First-principles data

Ni2BeSi (Fm-3m)
functional: a learned potential, which relaxed it where DFT didn't
MLIP-optimized volume: 9.81 Å3/atom
formation energy E_f from a purely MLIP-based relaxation: -0.518 eV per atom
energy above hull (E_hull) from relaxation with only a machine learning interatomic potential: -27 meV/atom